DFT results

Calculations on germanium monosulfide (GeS) (R-3m) with ωB97X yield a theoretical band gap of 3.68 eV. As measured, GeS (orthorhombic, Pnma) has a band gap of 1.8 eV.